First-principles data

| Compound | Symmetry | System | Method | Result |
|---|---|---|---|---|
| In2GaSbAs2 | #156 | -1.6% axial strain in the [0001] direction | PBEsol | density of states within about 0.2 eV of the Fermi energy 0.076 states/eV per atom; strain energy per atom 1.978 meV per atom; axial stress under uniaxial loading (tensile positive) -1.388 GPa |
| Hg4Sb | R-3m | at 4.5 GPa | PBE+D3(BJ) | density of states within about 0.2 eV of the Fermi energy 0.357 states/eV per atom |
| VTaC2 | #187 | - | r2SCAN | density of states within about 0.2 eV of the Fermi energy 0.450 states/eV per atom; mean Fermi velocity ⟨v_F⟩ 3.848 10⁵ m/s |
| PtCu2 | #164 | fixed PtNi2 cell | r2SCAN | density of states within about 0.2 eV of the Fermi energy 0.336 states/eV per atom; mean Fermi velocity ⟨v_F⟩ 8.746 10⁵ m/s |
| NiCuAl2 | #123 | - | PBE | density of states within about 0.2 eV of the Fermi energy 0.238 states/eV per atom; mean Fermi velocity ⟨v_F⟩ 8.978 10⁵ m/s |
| HfV3 | Pmmm | on the lattice of HfTi3 | TPSS | density of states within about 0.2 eV of the Fermi energy 1.742 states/eV per atom; mean Fermi velocity ⟨v_F⟩ 1.894 10⁵ m/s |
| NbMoCN | P3m1 | +1% uniaxial strain along [0001] | PBE | density of states within about 0.2 eV of the Fermi energy 0.366 states/eV per atom; mean Fermi velocity ⟨v_F⟩ 3.215 10⁵ m/s |
| Nb2Ru4CuAl3 | #38 | +1.6% equibiaxial strain in (010) | WC | density of states within about 0.2 eV of the Fermi energy 0.520 states/eV per atom |